First-principles data

Compound; Space group; System; Theory; Strain energy [meV atom⁻¹]; avg. in-plane stress (+ = tension) [GPa]
Ga2AlAs3; P3m1; -2.25% biaxial strain in the (0001) plane; GFN1-xTB (tight binding); 9.402; -3.045